| formula | space group | system | functional | remark | result |
|---|---|---|---|---|---|
| zinc-blende ZnSe | F-43m | Mg on Zn's site, neutral | PBEsol (partly with r2SCAN force constants) + T-matrix and Boltzmann transport | the same calculation in r2SCAN missed its lab check | κph (T = 300 K, n_def = 1 × 10¹⁷ cm⁻³) 18.2 W m⁻¹ K⁻¹; phononic thermal conductivity at 300 K with 1 × 10¹⁸ defects per cubic centimeter 18.1 W m⁻¹ K⁻¹; κ_lat(300 K) at a defect concentration of 1×10¹⁹ cm⁻³ 18.0 W m⁻¹ K⁻¹; lattice heat conductivity for 1 × 10²⁰ defects per cubic centimetre at 300 K 16.6 W m⁻¹ K⁻¹; phonon heat conductivity for 1 × 10²¹ defects per cubic centimeter at 300 K 11.2 W m⁻¹ K⁻¹ |
| wurtzite gallium nitride | P6_3mc | Fe(Ga), 1 × 10^20 defects per cm^3, each with charge +1 and 4 unpaired electrons, no phonon scattering by free carriers | HSE06 (partly with r2SCAN force constants) + T-matrix and Boltzmann transport | the same calculation in r2SCAN missed its lab check on dopants that give free carriers; the defect's scattering is probably a little low; leaves out scattering by the defect's spin or reorientation; from a small supercell, whose images affect the defect strongly | in-plane (⊥ c) lattice thermal conductivity at 300 K 153 W m⁻¹ K⁻¹; κph(300 K) along c 151 W m⁻¹ K⁻¹ |